Formula & Space group & System & Theory & Remark & Result \\
\hline
InAl2P2Sb & I-4m2 & at 8 GPa & GGA-PBEsol & without LO-TO splitting & maximum zone-center phonon frequency (no LO-TO splitting) 458 cm-1 \\
HfV2S4Se2 & P-3m1, #164 & at the lattice parameters of TiV2S4Se2 & r²SCAN+rVV10 & - & mean density of states in a window of roughly ±0.2 eV centred on EF 0.316 states/eV per atom; spin polarisation of the electronic states near the Fermi level 80.65 %; largest single-site spin moment (m_max) 1.199 Bohr magnetons \\
AuCuZn & P3m1, #156 & - & GGA-PBEsol & - & volume 14.0 Å3/atom \\
TiTa2Nb3 & P4/mmm, #123 & - & GGA-PBEsol & without LO-TO splitting & maximum zone-center phonon frequency (no LO-TO splitting) 209 cm-1 \\
Ag2Zn3 & R-3m & - & PET-MAD-S 1.6 (machine-learned potential) & - & volume 15.3 Å3/atom \\
Cd8S2Te3Se3 & P1, #1 & - & LDA & doubtful: it includes the strain energy of another functional's geometry & formation energy per atom -0.47 eV/atom \\
Hf4SiC2S & P-6m2, #187 & - & BEEF-vdW & - & mean density of states in a window of roughly ±0.2 eV centred on EF 0.346 states/eV per atom \\
Ga2Al2B3P7 & Imm2, #44 & - & SevenNet-0 (machine-learned potential) & - & formation energy per atom -0.30 eV/atom \\